Calculated properties

| Compound | Symmetry | Method | Result | experiment |
|---|---|---|---|---|
| omega-zirconium | - | r2SCAN+D4 | density ρ 6.57 g cm⁻³; energy above the convex hull of competing phases 0 meV per atom; Fermi-level density of states 0.87 per eV per atom | density 6.59 g/cm³ (ω) |
| Sc-Rh-Ga compound ScRh3Ga2 | Cmmm, orthorhombic | DFT (r2SCAN) | density ρ 9.49 g cm⁻³; energy above the convex hull of competing phases 30 meV per atom; E_coh 5.25 eV atom⁻¹; Fermi-level density of states 0.31 per eV per atom | - |
| tetrafluorophosphorane | Cmcm, orthorhombic | r2SCAN+rVV10 | density ρ 2.51 g cm⁻³; energy above the convex hull of competing phases 28 meV per atom; E_coh 3.85 eV atom⁻¹ | - |
| BaSn7S8 | Cm | DFT (r2SCAN) | density ρ 4.76 g cm⁻³; energy above the convex hull of competing phases 15 meV per atom; E_coh 3.76 eV atom⁻¹ | - |
| SnGeTe2 | Cm | r2SCAN+rVV10 | density ρ 6.28 g cm⁻³; E_coh 3.29 eV atom⁻¹ | - |
| samarium disulfide | C2/m, monoclinic | DFT (r2SCAN) | density ρ 4.88 g cm⁻³; energy above the convex hull of competing phases 22 meV per atom | SmS2 (cubic): density 5.66 g/cm³ |
| CsScTe2 | R-3m | r2SCAN+rVV10 | density ρ 5.07 g cm⁻³; energy above the convex hull of competing phases -34 meV per atom; E_coh 3.98 eV atom⁻¹ | - |
| Hf-Ta-Nb compound HfTaNb2 | Fm-3m, cubic | DFT (r2SCAN) | density ρ 11.99 g cm⁻³; energy above the convex hull of competing phases 87 meV per atom; E_coh 6.71 eV atom⁻¹; Fermi-level density of states 1.67 per eV per atom | - |
| dysprosium bismuth oxide Dy6BiO12 | R-3, rhombohedral | DFT (r2SCAN) | density ρ 8.65 g cm⁻³; energy above the convex hull of competing phases 12 meV per atom | - |
| Sr-Pb compound Sr2Pb | C2/m, monoclinic | DFT (r2SCAN) | density ρ 5.55 g cm⁻³; energy above the convex hull of competing phases 37 meV per atom; E_coh 2.82 eV atom⁻¹; Fermi-level density of states 0.03 per eV per atom | - |
| cobalt tin germanide Co9SnGe8 | P-6m2, hexagonal | DFT (r2SCAN) | density ρ 8.25 g cm⁻³; energy above the convex hull of competing phases 28 meV per atom; E_coh 4.33 eV atom⁻¹; Fermi-level density of states 0.31 per eV per atom | - |
| sodium platinum sulfide NaPt2S3 | P6_3mc, hexagonal | optB86b-vdW | density ρ 6.96 g cm⁻³; energy above the convex hull of competing phases -4 meV per atom | - |
| AlW(BO3)2 | R-3 | r2SCAN+U | density ρ 6.05 g cm⁻³; energy above the convex hull of competing phases 15 meV per atom | - |
| Cl2 F1 In1 | Immm, orthorhombic | r2SCAN+rVV10 | density ρ 3.84 g cm⁻³; energy above the convex hull of competing phases 4 meV per atom; E_coh 3.46 eV atom⁻¹ | - |
| Al1 Au3 Cu1 Ga3 Te8 | P2, monoclinic | r2SCAN+rVV10 | density ρ 6.96 g cm⁻³; energy above the convex hull of competing phases 44 meV per atom; E_coh 3.28 eV atom⁻¹ | - |
| Zn3P2 | Ia-3 | DFT (r2SCAN) | density ρ 4.69 g cm⁻³; energy above the convex hull of competing phases 26 meV per atom | Zn3P2 (tetragonal, P42/nmc): density 4.55 g/cm³ (286 K) |
| magnesium telluride | R-3m, rhombohedral | r2SCAN+rVV10 | density ρ 4.85 g cm⁻³; energy above the convex hull of competing phases 25 meV per atom; E_coh 3.16 eV atom⁻¹ | MgTe (phase not stated): cohesive energy 571 kJ/mol (heats of formation); MgTe (wurtzite, P63mc): density 3.86 g/cm³ (calculated density) |
| RhAsSe | P213 | r2SCAN+D4 | density ρ 8.11 g cm⁻³; energy above the convex hull of competing phases 10 meV per atom | RhAsSe (pyrite-type derivative): density 8.16 g/cm³ (298 K, X-ray density) |
| ordered InSe0.25S0.75 | Pm, monoclinic | r2SCAN+rVV10 | density ρ 5.40 g cm⁻³; energy above the convex hull of competing phases 8 meV per atom; E_coh 3.50 eV atom⁻¹ | - |
| strontium titanium antimonide Sr3TiSb | P4/nmm, tetragonal | DFT (r2SCAN) | density ρ 3.56 g cm⁻³; E_coh 2.96 eV atom⁻¹ | - |
| NiCu2Zn | I4/mmm | DFT (r2SCAN) | density ρ 9.03 g cm⁻³; energy above the convex hull of competing phases 49 meV per atom; E_coh 3.56 eV atom⁻¹; Fermi-level density of states 0.39 per eV per atom | - |
| iron indium tin oxide FeIn2SnO6 | R3, rhombohedral | DFT (r2SCAN) | density ρ 6.82 g cm⁻³; E_coh 4.67 eV atom⁻¹; Fermi-level density of states 0.235 per eV per atom | - |
| F8 H2 Mn3 | C2/m, monoclinic | r2SCAN+U | density ρ 3.41 g cm⁻³; energy above the convex hull of competing phases 11 meV per atom | - |
| Li2MgSnTe4 | I-4 | r2SCAN+rVV10 | density ρ 4.27 g cm⁻³; energy above the convex hull of competing phases 14 meV per atom; E_coh 3.08 eV atom⁻¹ | - |